amorphous In-Ga oxide (In:Ga = 1:5), O atom (bonded to 3 Ga; 3.63 Å from the defect) at interstitial H (charge -1; as a hydroxyl; nearest metals Ga at 2.3 Å, Ga at 2.5 Å, Ga at 2.6 Å, Ga at 2.7 Å and Ga at 2.7 Å); r²SCAN (remark: not checked against measurements; a learned potential made the glass; metals trap two of the electrons, and in HSE06 such forms are almost never as stable as charge +1; includes a lasting rearrangement of the glass; without the cell's charged background, about 0.2 eV higher per unit of positive charge; with the core hole its sign may differ); O 1s binding energy shift in the initial-state approximation, relative to the O mean in the pristine film 0.58 eV; initial-state contribution to the O 1s binding energy shift, referenced to the same atom with no defect present -0.01 eV
O-deficient site (V_O) with 2 F added, close to the a-La2O3/a-SiO2 interface, 0.5 Å deep in a-La2O3, measured from interface 1; r²SCAN (remark: one site in one model; a metastable level in HSE06; the same calculation in HSE06 missed its lab check); (-1/-2) charge transition level above the a-La2O3 VBM 1.85 eV
the gas-phase silylation MoO2I2 + Si2Cl6 → MoO2(SiCl3)I + SiCl3I; transition-state theory with Eckart tunneling on PW6B95-D3(BJ)//ωB97X-D3(BJ) (remark: not checked against measurements; a lower saddle may exist); log₁₀[k_∞(100 °C)/(cm³ molec⁻¹ s⁻¹)] -45.3; log₁₀[k_∞(200 °C)/(cm³ molec⁻¹ s⁻¹)] -39.2; log₁₀[k_∞(300 °C)/(cm³ molec⁻¹ s⁻¹)] -35.1; log₁₀[k_∞(400 °C)/(cm³ molec⁻¹ s⁻¹)] -32.3
gas-phase dissociative ionization e⁻ + TiEt4 → TiEt3 + C2H5⁺ + 2 e⁻; r2SCAN-D4//ωB97X-D3(BJ) (remark: not checked against measurements); reaction threshold energy from thermochemistry at 0 K 10.77 eV
reaction HI* → H* + I* on Ru(0001) precovered with 1.3 hfac per nm², 1.59 nm² cell, hfac: hexafluoroacetylacetonate; harmonic transition-state theory on optB88-vdW//rev-vdW-DF2 (remark: the same calculation in rev-vdW-DF2 missed its lab check on clean surfaces' barriers; any barrier to entering the layer is left out; the saddle is mainly another motion than the bond's breaking); decadic logarithm of the reactive sticking coefficient at 300 °C in the absence of blocking by the layer 0.0
elementary step HCHO* → CH2* + O* on PF3-covered Ir(111) with 2.9 preadsorbed PF3 per nm², supercell area of 1.03 nm²; r2SCAN+rVV10//rev-vdW-DF2 (remark: the same calculation in rev-vdW-DF2 missed its lab check on clean surfaces' barriers; any barrier to entering the layer is left out); transition-state level on the energy profile, with the gas-phase reactant as zero -0.23 eV
monoclinic gallia, beryllium atom occupying a gallium lattice site (Be_Ga), charge 0, spin 1/2, on the Ga site with 4 O at a mean 1.84 Å, about Cs symmetry, nucleus: Ga with 6 O at 1.92 to 2.09 Å, 2.09 Å from the atom with the most spin, mean of 2 alike; r2SCAN on HSE06 geometries (remark: the isotropic part lacks core polarization; in a test radical the isotropic part was over 25% off the all-electron value); ⁶⁹Ga isotropic hyperfine coupling -51.9 MHz; dipolar hyperfine coupling T(⁶⁹Ga) (A∥ = A_iso + 2T) -1.17 MHz
Si0.5Ge0.5(100) surface with OH on the Si atom and H on the Ge atom of every dimer, on alternating sides of the dimer row, etch step (*GeH)(*Si)2Si(OH) + HF(g) + H2O(g) → (*GeH)(*Si)2SiF + H2O(g) + H2O(g) (HF replacing OH, with H2O as the proton's relay), scission of the 1.66 Å bond at the Si center initially coordinated by one O (1.66 Å), two Si (2.35, 2.36 Å) and one Ge (2.47 Å), 1.22 nm² cell; rev-vdW-DF2//r2SCAN+rVV10 (remark: r2SCAN+rVV10 missed its lab check on barriers; one random arrangement of the alloy; the saddle covers only part of the step); reaction barrier measured from the adsorbed initial state 0.58 eV; ΔE‡ measured from the separated reactants -0.71 eV; reverse barrier from the adsorbed products 0.49 eV; overall barrier height (greatest energy of any state above any preceding one, desorption steps included) 0.92 eV
antipolar orthorhombic (Pbca) HfO2 with Y on 6.25% of the cation sites and Ta on 6.25% of the cation sites, clamped to the polar phase's (001) plane at -2% biaxial strain, in its own lowest orientation, one quasi-random Hf28Y2Ta2O64 cell; DFT-LDA (remark: not checked against measurements); total energy relative to the ferroelectric orthorhombic (Pca2_1) film -48.8 meV per formula unit
normal spinel magnesium aluminum oxide, lithium atom occupying a magnesium lattice site (Li_Mg); HSE (remark: the carriers may be the host's own; a charge may not be stable; the host's gap may be too narrow; not checked against measurements); (+/0) defect level above the top of the valence band 0.37 eV
palladium monosilicide [Pnma], additional atom of chlorine, on a Si site, having kicked out the Si atom; RPBE (remark: not checked against measurements; a lower pair with a displaced host atom isn't counted); relative formation energy of Cl (most stable site = 0) under extreme Pd-rich conditions, at which a native defect forms at no energy cost 2.22 eV; relative formation energy of Cl (most stable site = 0) under extreme Si-rich conditions, at which a native defect forms at no energy cost 1.38 eV; relative formation energy of Cl (most stable site = 0) at chemical potentials midway between the two limits 1.55 eV
bare Cu2O(111), surface Cu atom (bonded to O; 0.9 Å below the adsorbate-free surface's top heavy atom; one of 4 alike) beside reacted GaMe3 (split into C2H6Ga (on O) and CH3O (with O from the slab, with no bond to the surface)), coverage 0.81 per nm²; r2SCAN on r2SCAN+rVV10 geometries (remark: another termination may be more stable; the surface is metastable, as it has a lower form; includes a rearrangement of the slab; other products may be lower); ground-state q_Bader(Cu) 0.35 e; atoms-in-molecules (AIM) charge on Cu with the core vacancy present and its charge counted 0.85 e; spread of initial-state Cu 2p3/2 binding-energy shifts over like sites (maximum minus minimum) 0.25 eV
the reaction SiH3CH3* → SiH2CH3* + H* on Ru/Si-terminated CsCl-type RuSi(110) precovered with 6.2 CO per nm², 0.97 nm² cell; r2SCAN+rVV10//rev-vdW-DF2 (remark: the same calculation in rev-vdW-DF2 missed its lab check on clean surfaces' barriers); reverse reaction barrier with respect to separately adsorbed products 1.06 eV; transition-state level on the energy profile, with the gas-phase reactant as zero -0.59 eV; transition-state energy relative to that on the clean surface, both referenced to the gas phase 0.82 eV
gaseous AlMe(tBu), name: (tert-butyl)(methyl)aluminium; binary-encounter-Bethe (BEB) theory on G0W0 levels//ωB97X-D3(BJ) (remark: not checked against measurements); electron collisional ionisation rate coefficient in a Maxwellian plasma with kT_e = 2 eV 1e-15 m³/s; electron collisional ionisation rate coefficient in a Maxwellian plasma with kT_e = 3 eV 6e-15 m³/s; electron collisional ionisation rate coefficient in a Maxwellian plasma with kT_e = 5 eV 3.2e-14 m³/s; electron collisional ionisation rate coefficient in a Maxwellian plasma with kT_e = 10 eV 1.5e-13 m³/s
amorphous In-Ga-Zn oxide (In:Ga:Zn = 1:4:1), Zn atom (bonded to 4 O; 3.44 Å from the defect) at an O vacancy with one H 3.1 Å away (charge -1; as H on metal; the missing O was bonded to 3 Ga; the metals nearest to the vacant site are Ga at 1.6 Å, Ga at 2.3 Å, Ga at 2.6 Å, Ga at 3.0 Å and Zn at 3.2 Å); r²SCAN (remark: not checked against measurements; a learned potential made the glass; it may ionize in a larger cell; metals trap two of the electrons, and in HSE06 such forms are almost never as stable as charge +1; includes a lasting rearrangement of the glass; without the cell's charged background, about 0.2 eV higher per unit of positive charge; with the core hole its sign may differ); Zn 1s binding energy shift in the initial-state approximation, relative to the Zn mean in the pristine film 0.30 eV; initial-state contribution to the Zn 1s binding energy shift, referenced to the same atom with no defect present -0.21 eV
F⁻-mediated splitting of WO2(OH)-OWO2OH (WO3 model cluster) at its W–O bond under aqueous conditions, with 6 extra explicit water molecules and 1 M etchant, route where the new group first attaches to the metal; B3LYP-D4/C-PCM (remark: this method missed its lab check; the metal has fewer neighbors than in many solids, so may react far more easily than its film; the metal may hold too few waters; ωB97M-V's barriers on metals are below measured ones; forms with a further bridge, which can be much lower, were left out); ΔG(lower → upper point) at T = 25 °C using the barrier-determining pair from ωB97M-V 43.8 kJ mol⁻¹
SiO2 on Si0.75Ge0.25(001) biaxially strained to the Si lattice constant, Ge atom (bonded to 3 Si at 2.39 to 2.72 Å and 1 Ge at 2.43 Å; 2.1 Å from the defect's centre; 7.7 Å into the Si0.75Ge0.25 from the other interface) at a Si vacancy (charge -2; 8.9 Å into the Si0.75Ge0.25 from the interface) in a stack; PBEsol ΔSCF on HSE06 geometries (remark: atoms' shifts narrowly missed their lab check; one small model of the interface; the alloy is an ordered stand-in); Ge 2p binding energy shift referenced to the average in the interior of defect-free Si0.75Ge0.25 -0.85 eV; Ge 2p ΔBE (initial-state part, ref. mean BE inside Si0.75Ge0.25 without the defect) -0.72 eV; Ge 2p core-level shift due to final-state screening, measured from the interior average of the Si0.75Ge0.25 with the defect absent -0.13 eV
pristine GaAs(110) surface with −3.0% strain applied in the surface plane, reaction AsH3(g) → AsH2* + H* (dissociative adsorption; AsH2 goes to the Ga atom and H to the As atom) at two bonded surface atoms (bare Ga and bare As), 1.27 nm² supercell; rev-vdW-DF2//r2SCAN+rVV10 (remark: r2SCAN+rVV10 missed its lab check on barriers); activation energy with respect to the adsorbed reactant 1.08 eV; apparent barrier referenced to separated reactants 0.60 eV; activation energy of the reverse reaction 0.61 eV
amorphous gallium zinc oxide with an atomic Ga:Zn ratio of 1:1, Zn atom (bonded to 4 O; 3.81 Å from the defect) at an O vacancy holding one H (charge +1; as H on metal; the missing O was bonded to 3 Ga; nearest metals Ga at 1.9 Å, Ga at 2.4 Å, Ga at 2.8 Å, Zn at 2.9 Å and Zn at 3.4 Å); HSE06 on r2SCAN geometries (remark: such values missed their lab check; a learned potential made the glass); ⁶⁷Zn NMR quadrupolar coupling parameter C_Q -31.2 MHz
α-aluminium oxide [R-3c], yttrium–hafnium defect pair (Y_Al–Hf_Al), charge +1, atom: O with 2 Al at 1.87 to 1.88 Å, 1 Hf at 2.09 Å and 1 Y at 2.36 Å, 2.1 Å from the defect; HSE06 ΔSCF on r2SCAN geometries (remark: such values missed their lab check); O 1s core-level shift relative to the perfect crystal 0.20 eV
reaction ScCp2Cl* → ScCpCl* + (Cp)* on Sc/Si-terminated ScSi(010) (axes c < a < b); r2SCAN+rVV10//rev-vdW-DF2 (remark: this method puts whole depositions too far uphill); energy change of the surface reaction, each species adsorbed on its own -0.04 eV
monoclinic HfO2 [P21/c], Ti on Hf's site next to interstitial H, net spin 0 μB at charge -1 and 1 μB at charge -2, in a metastable form at charge -1; HSE (remark: one charge is never the lowest (negative U); the pair isn't bound at some charges; such values missed their lab check); lattice relaxation energy in charge state -1, starting from the relaxed structure of charge state -2 1.04 eV; Huang–Rhys factor on the q = -1 potential energy surface, starting from the q = -2 structure 19; effective mode energy in charge state -1, one-dimensional -1/-2 configuration coordinate 48 meV; lattice relaxation energy in charge state -2, starting from the relaxed structure of charge state -1 1.09 eV; Huang–Rhys factor on the q = -2 potential energy surface, starting from the q = -1 structure 21; effective mode energy in charge state -2, one-dimensional -1/-2 configuration coordinate 46 meV
2H-MoSe2:F (P63/mmc, [F] = 3.2×10²⁰ cm⁻³, 1% of Se sites), bulk layered, fixed cell of the undoped crystal (r2SCAN+rVV10), periodic neutral dopants, mirror-only m site, SOC excluded; r2SCAN on r2SCAN+rVV10 geometries (remark: not checked against measurements; another form is close in energy, and other methods may prefer it); proportion of the CBM wavefunction residing on F 0.7 %; exchange splitting of the conduction band minimum (minority minus majority spin) 0.000 eV
gas-phase reaction In(iPr-amd) + H2O → In(OH) + HiPr-amd, iPr-amd: N,N'-diisopropylacetamidinato; ωB97M-V//PBE0-D3(BJ) (remark: not checked against measurements); reaction Gibbs free energy at 298 K and 1 bar 7 kJ mol⁻¹; reaction Gibbs free energy at 500 K and 1 bar 0.0 kJ mol⁻¹; reaction Gibbs free energy at 700 K and 1 bar -8 kJ mol⁻¹